Crystal, Space group, Case, Theory, Remark, Result
one Cu interstitial in FSG (SiOF) with 7% F, -, "charge +1, Fermi level at mid-gap, mean over cells' lowest sites", DD-PBE0 on r²SCAN geometries, not checked against measurements; the glass is a bond-switching model, solution energy (against a free Cu atom) -1.98 eV
TiSi₂, Fddd, Snᵢ, RPBE on r²SCAN geometries, not checked against measurements; it pushes an atom of Si off its site, solution energy (against bulk Sn) 3.60 eV
Ti2CN, I41/amd, "Al on N's site, an ordered alloy", optB86b-vdW on r²SCAN geometries, not checked against measurements, solution energy (against bulk Al and N2) 7.73 eV
AlNi, Pm3̄m, "hydrogen trapped by the aluminum vacancy, H next to 2 Ni and 2 Al, one Ni atom moved from its own site to a site of Al, including the vacancy's formation, H taken from H2 gas, removed Al referred to the pure element", PBEsol on rescaled r²SCAN geometries, not checked against measurements, solution energy (without zero-point energy) 2.10 eV; solution energy (with zero-point energy from r2SCAN) 2.17 eV
amorphous-phase Nb₂O₅, -, "one H2 molecule, at one cell's lowest site, centred 2.62 Å from the nearest atom of the undisturbed glass, closest contact H to O 2.45 Å", rev-vdW-DF2 on r²SCAN+rVV10 geometries, not checked against measurements; a learned potential made the glass, "solution energy (from the free gas, negative if bound) -0.17 eV"
Cu atom inserted into amorphous Hf₂Si₂O₅N₂, -, "charge 0, mean over cells' lowest sites", PBEsol on r²SCAN geometries, not checked against measurements; a learned potential made the glass; charge or spin leaves the guest in some cells, solution energy (against bulk Cu) 1.97 eV; solution energy (against a free Cu atom) -2.10 eV
amorphous-phase GeS₂, -, "one Ar atom, at one cell's lowest site, centred 3.77 Å from the nearest atom of the undisturbed glass, closest contact Ar to S 3.76 Å", PBE0-D3(BJ) on r²SCAN+rVV10 geometries, not checked against measurements; a learned potential made the glass, "solution energy (from the free gas, negative if bound) -0.24 eV"
MoN, Pnma, Al_N, PBEsol on r²SCAN geometries, "not checked against measurements; the perfect host can distort, which makes this less sure", solution energy (against bulk Al and N2) 6.10 eV
phosphorus-doped oxide (PSG) with 1 P per 8 Si (Si₃₂P₄O₇₄ cell), -, "one Xe atom, at one cell's lowest site, centred 3.23 Å from the nearest atom of the undisturbed glass, closest contact Xe to O 3.30 Å", r²SCAN+rVV10, not checked against measurements; the glass is a bond-switching model, "solution energy (from the free gas, negative if bound) -0.30 eV; zero-point correction to the solution energy 0.01 eV"
RuAl, Pm-3m, Mo on Ru's site, r²SCAN, not checked against measurements, solution energy (against bulk Mo and bulk Ru) 1.20 eV
porous organosilicate glass (SiCOH) with a CH3:Si ratio of 2:3 (Si₂₇C₁₈O₄₅H₅₄ model), -, "one H2 molecule, at one cell's lowest site, centred 2.8 Å from the nearest atom of the undisturbed glass, closest contact H to H 2.78 Å", PBE0-D3(BJ) on r²SCAN+rVV10 geometries, not checked against measurements; the glass is a bond-switching model, "solution energy (from the free gas, negative if bound) -0.12 eV"
VN, P-6m2, Ru on N's site, optB86b-vdW on r²SCAN geometries, not checked against measurements, solution energy (against bulk Ru and N2) 9.73 eV
Mo atom inserted into amorphous La₂O₃, -, "charge +1, Fermi level at mid-gap, mean over cells' lowest sites", r²SCAN+rVV10 on r²SCAN geometries, not checked against measurements; a learned potential made the glass; charge or spin leaves the guest in some cells; the glass settled further in some cells, solution energy (against bulk Mo) 2.12 eV; solution energy (against a free Mo atom) -3.87 eV
CoSi, P2₁3, "fluorine trapped by the silicon vacancy, F next to 6 Co and 3 Si, including the vacancy's formation, F taken from HF with release of H2, removed Si referred to the pure element", r²SCAN, not checked against measurements, solution energy (without zero-point energy) 5.03 eV; solution energy (with zero-point energy) 4.95 eV
an extra Zn atom in amorphous sp²-bonded BN, -, "charge +2, Fermi level at mid-gap, mean over cells' lowest sites", DD-PBE0 on r²SCAN geometries, not checked against measurements; the glass is a bond-switching model; the glass settled further in some cells, solution energy (against a free Zn atom) -0.12 eV
amorphous-phase ZrSiO₄, -, "one He atom, at one cell's lowest site, centred 2.53 Å from the nearest atom of the undisturbed glass, closest contact He to O 2.56 Å", r²SCAN on r²SCAN+rVV10 geometries, not checked against measurements; a learned potential made the glass, "solution energy (from the free gas, negative if bound) 0.09 eV"